First-principles data

crystal  case  method  remark  minimum Al-Mo distance [Å]  min. Al-Al interatomic distance, d_min [Å]  expansion normal to the boundary relative to the clean boundary [Å]
Al at the Σ13 (510)[001] symmetric tilt grain boundary in bcc Mo  substituting for Mo, 3.95 solute atoms per nm²  r²SCAN  the solute changed the boundary's structure  2.59  3.15  -0.13